First-principles data

Q: What does DFT-PBEsol give for ordered Si0.625Ge0.375N2 in P-1, No. 2?
A: The enthalpy of mixing ΔH_mix from the Pa-3 end members SiN2 and GeN2 is 13.73 meV/atom.